Simulation summary

Within r²SCAN, Zr10Pb3B16 (P-6m2, hexagonal) is found to have a magnetic moment of 0.00 μB per atom.
Within r2SCAN+rVV10, Ge40Sb7 (P31m, trigonal) is found to have a formation energy of 0.07 eV per atom.
Within HSE, WTeSe (P6_3mc, hexagonal) is found to have a calculated band gap of 1.27 eV.
CrTi2O5 (P-1, triclinic) was studied in r2SCAN+U, where its largest atomic moment equals 2.44 μB, its magnetisation equals 0.00 T and its lead of parallel spins over the best other order equals -12 meV per magnetic atom.
TcAs (P2_13, cubic) was studied in r²SCAN, where its magnetic moment equals 0.00 μB per atom.
Tb6ThSe8 (Cmcm, orthorhombic) was studied in r²SCAN, where its volume equals 25.1 Å³ per atom.
ScNi4As2(010) surface (Cmmm, orthorhombic) (spin-unpolarized) was studied in r²SCAN, where its surface energy equals 0.67 J/m².
Within an optimally tuned hybrid with spin-orbit coupling, CdInBr3 (Pnma, orthorhombic) is found to have a calculated band gap of 3.33 eV.
Within a learned potential, on a structure that the potential relaxed and DFT didn't, Na2Si4O9 (C2/m) is found to have a volume by a learned potential, on a structure that it relaxed and DFT didn't of 13.93 Å³ per atom, a formation energy by a learned potential, on a structure that it relaxed and DFT didn't of -2.959 eV per atom and an energy above rivals by a learned potential, on a structure that it relaxed and DFT didn't of 36 meV per atom.
Ti2FePd (Fm-3m, cubic) was studied in r²SCAN, where its volume equals 14.8 Å³ per atom.
Within r²SCAN, KBa2AlO4 (Pnma, orthorhombic) is found to have a bulk modulus of 67 GPa.
InGeAsO6 (P312, trigonal) was studied in r2SCAN+rVV10, where its volume equals 10.4 Å³ per atom.